PbMn2I6 [C2/m, No. 12] by rVV10 => magnetization M 1.1 Bohr magnetons per atom